Computed values

Crystal, Space group, Case, Method, Remark, Result
Li2CdSb, -, "(110) film, about 7 Å thick", WC, -, "near-Fermi-level density of states (DOS, window half-width ≈ 0.2 eV) 0.317 states/eV per atom"
Rh3Co3Ru2, P2/m, -, DFT (PBEsol), -, formation energy 0.12 eV per atom
NbRuRhPt, Pmmm, "neutral Rh vacancy, 32-atom cell, from the pure elements", HSE06 hybrid DFT, doubtful: it includes the strain energy of another functional's geometry, formation energy 3.40 eV
AuMnLa2N, "P4/mmm, No. 123", -, DFT (PBEsol), -, "near-Fermi-level density of states (DOS, window half-width ≈ 0.4 eV) 0.768 states/eV per atom; spin polarisation in the vicinity of the Fermi level -25.97 %; maximum local spin moment 0.727 Bohr magnetons"
HfTl2Br2I4, "C2/m, No. 12", -, vdW-DF2, without LO-TO splitting, highest-frequency Γ mode without LO–TO splitting 181 cm^-1
Hf4SiN2, Cmcm, "In substituting for Si, 1 in 4", rev-vdW-DF2, -, "near-Fermi-level density of states (DOS, window half-width ≈ 0.4 eV) 0.377 states/eV per atom"
Pd3AuSn2Sb6, R-3, "neutral Pd-on-Sn antisite, 24-atom cell", MS0, -, "near-Fermi-level density of states (DOS, window half-width ≈ 0.4 eV) 0.377 states/eV per atom"
Pt2Ru5, "Immm, No. 71", "(010) surface, 5.7 Å thick", DFT (PBEsol), -, work function φ 5.07 eV
Rh3Bi2Se2, C2/m, -, PET-OMAD-S (machine-learned potential), -, formation energy -0.36 eV per atom
TiYSi2O7, "C2, No. 5", "H_O (site 2 of 4), x_H = 14.3%", r2SCAN meta-GGA, -, total spin moment per cell 2 Bohr magnetons; maximum local spin moment 1.334 Bohr magnetons
BiScO4, "P2/c, No. 13", "(001) surface, 8.0 Å thick", HSE06 hybrid DFT, -, calculated bandgap energy 2.15 eV
YbZnSn, P63mc, -, SOGGA, doubtful: it includes the strain energy of another functional's geometry, formation energy -0.66 eV per atom
SrCF, "C2/m, No. 12", "N_C, 1 out of 8", r2SCAN meta-GGA, -, unit cell dimension a 7.197 angstrom; b 4.078 angstrom; c-axis length 7.149 angstrom; avg. dopant–NN distance 1.201 angstrom; relative variation of the volume per atom -1.659 %
RhIr6Ti, "Fm-3m, No. 225", "Au_Rh, 1 out of 4", r2SCAN meta-GGA, -, unit cell dimension a 7.705 angstrom; mean distance between the dopant and its 12 nearest neighbours 2.770 angstrom; relative variation of the volume per atom 0.823 %
Al2BaS4, "I422, No. 97", "(100) surface, 15.3 Å thick", r²SCAN+D4, -, surface energy γ 0.35 J m-2
ScKRbSbTe4, "P2/m, No. 10", -, HSE06 hybrid DFT, -, mixing energy relative to K2ScSbTe4 and Rb2ScSbTe4 in the P2/m structure 4.866 meV atom⁻¹